{"formula": "Ni3Pt4Cr", "sg": "C2/m", "case": "Au-on-Ni substitution (Au_Ni) (next to 4 Ni and 8 Pt), 1 in 12", "xc": "r2SCAN+rVV10", "density of states within about 0.4 eV of the Fermi level [states/eV per atom]": 0.885, "spin polarisation near the Fermi level [%]": -21.99, "net spin moment of the cell [μB]": 24.36, "largest spin moment on one atom [μB]": 2.859}
{"formula": "Al4MoTi", "sg": "I-4m2", "xc": "HISS", "density of states within about 0.4 eV of the Fermi level [states/eV per atom]": 0.383}
{"formula": "Sn12Zn12ZrLa11", "sg": "P-31m", "xc": "DFT-PBEsol", "density of states within about 0.4 eV of the Fermi level [states/eV per atom]": 0.333}
{"formula": "AlZnMg6", "sg": "C2/m", "xc": "DFT-PBEsol", "density of states within about 0.4 eV of the Fermi level [states/eV per atom]": 0.381}
{"formula": "TiO", "sg": "P-62m", "case": "Nb substituting for Ti (3-fold site), 1 in 18", "xc": "GFN1-xTB (tight binding)", "remark": "doubtful: the average over energy may be far from the value at the Fermi level itself, and can even change the other way", "density of states within about 0.4 eV of the Fermi level [states/eV per atom]": 1.628}
{"formula": "PdTa", "sg": "P4/nmm", "case": "Be-on-Pd substitution (Be_Pd), 1 in 16", "xc": "SG4", "density of states within about 0.4 eV of the Fermi level [states/eV per atom]": 0.624}
{"formula": "ZnCaGe", "sg": "P31m", "case": "neutral Zn vacancy (V_Zn), 27-atom cell", "xc": "HSE12s", "density of states within about 0.4 eV of the Fermi level [states/eV per atom]": 0.247}
{"formula": "Zn4Au3RhLa2", "sg": "P-4m2", "case": "neutral Rh antisite on the Au site (Rh_Au) (4-fold site), 30-atom cell", "xc": "HISS", "density of states within about 0.4 eV of the Fermi level [states/eV per atom]": 0.433}
{"formula": "MoP", "sg": "P3m1", "case": "Hf substituting for Mo, 1 in 18", "xc": "LDA (VWN)", "density of states within about 0.4 eV of the Fermi level [states/eV per atom]": 0.436}
{"formula": "NiRu2Sc3", "sg": "P4/mmm", "xc": "DFT-HSE06", "density of states within about 0.4 eV of the Fermi level [states/eV per atom]": 0.371}
{"formula": "WPd9Zn2", "sg": "P4/mmm", "xc": "DFT-PBEsol", "density of states within about 0.4 eV of the Fermi level [states/eV per atom]": 0.691}
{"formula": "ruthenium monoboride", "sg": "P-6m2", "case": "Zn-on-Ru substitution (Zn_Ru), 12.5% Zn", "xc": "r2SCAN+D3(BJ)", "density of states within about 0.4 eV of the Fermi level [states/eV per atom]": 0.228}
{"formula": "Mn5FeGe3", "sg": "P63/mcm", "case": "neutral Fe vacancy, 36-atom cell", "xc": "HISS", "density of states within about 0.4 eV of the Fermi level [states/eV per atom]": 0.368, "spin polarisation near the Fermi level [%]": -27.93, "net spin moment of the cell [μB]": 84.65, "largest spin moment on one atom [μB]": 4.019}
{"formula": "Sb5Se8", "sg": "F-43m", "case": "S-on-Se substitution (S_Se) (3-fold site), 1 in 32", "xc": "DFT-r2SCAN", "remark": "doubtful: the cells may differ in a second way, such as a distortion that only some of them made, so their differences needn't come from the stated change", "density of states within about 0.4 eV of the Fermi level [states/eV per atom]": 0.192}
{"formula": "Al3IrSc4", "sg": "Pmmm", "case": "neutral Ir antisite on the Sc site (Ir_Sc) (next to 4 Al, 4 Ir and 6 Sc), 32-atom cell", "xc": "DFT-r2SCAN", "density of states within about 0.4 eV of the Fermi level [states/eV per atom]": 0.417}
{"formula": "Rh5Sc2P2", "sg": "P4/mmm", "case": "neutral Sc antisite on the P site (Sc_P), 36-atom cell", "xc": "DFT-r2SCAN", "density of states within about 0.4 eV of the Fermi level [states/eV per atom]": 0.501}
{"formula": "NiPd2Si4", "sg": "C2/m", "xc": "HSE12s", "density of states within about 0.4 eV of the Fermi level [states/eV per atom]": 0.283}
{"formula": "Zn2Ni9Sb", "sg": "P4/mmm", "case": "Pb-on-Sb substitution (Pb_Sb), 1 in 4", "xc": "DFT-PBEsol", "density of states within about 0.4 eV of the Fermi level [states/eV per atom]": 1.088, "spin polarisation near the Fermi level [%]": -29.94, "net spin moment of the cell [μB]": 9.931, "largest spin moment on one atom [μB]": 0.430}
{"formula": "A15 Mo3Ge", "sg": "Pm-3n", "xc": "r2SCAN+D3(BJ)", "density of states within about 0.4 eV of the Fermi level [states/eV per atom]": 0.476}
{"formula": "SnRuMg2", "sg": "P63/mmc", "case": "neutral Mg antisite on the Ru site (Mg_Ru), 32-atom cell", "xc": "DFT (LDA)", "remark": "doubtful: the average over energy may be far from the value at the Fermi level itself, and can even change the other way", "density of states within about 0.4 eV of the Fermi level [states/eV per atom]": 0.534}
{"formula": "NiCoRu2Sr4Si4", "sg": "I-42m", "xc": "HSE12s", "density of states within about 0.4 eV of the Fermi level [states/eV per atom]": 0.445, "energy of mixing from Sr2RuCoSi2 and Sr2RuNiSi2 in the P-4m2 structure [meV/atom]": -0.298}
{"formula": "Al4CuNi2Co", "sg": "R-3m", "case": "Fe-on-Ni substitution (Fe_Ni), 1 in 8", "xc": "DFT-PBEsol", "density of states within about 0.4 eV of the Fermi level [states/eV per atom]": 0.400}
{"formula": "In7MgSr2", "sg": "P-4m2", "case": "neutral native Sr interstitial (Sr_i), 40-atom cell", "xc": "DFT-PBEsol", "density of states within about 0.4 eV of the Fermi level [states/eV per atom]": 0.358}
{"formula": "VW3S7Te", "sg": "P1", "case": "Ta-on-W substitution (Ta_W) (next to 6 S), 1 in 6", "xc": "r2SCAN+SOC", "density of states within about 0.4 eV of the Fermi level [states/eV per atom]": 0.367}